According to r²SCAN, a Ga atom (bonded to 4 O; 3.88 Å from the defect) at an O vacancy (charge 0; the missing O was bonded to 3 Ga; nearest metals Ga at 1.6 Å, Ga at 1.6 Å, Ga at 2.9 Å, Zn at 3.7 Å and Ga at 3.7 Å) in amorphous gallium-zinc oxide (5:1 Ga:Zn) (remark: such values missed their lab check; a learned potential made the glass) has a ⁷¹Ga quadrupole coupling constant (C_Q) of 11.3 MHz and a η_Q of 0.64.